compound & case & functional & lowest optical phonon at the zone centre (negative if imaginary) [cm⁻¹] \\
\hline
NbTe2 & sheet & PBEsol & 92.74 \\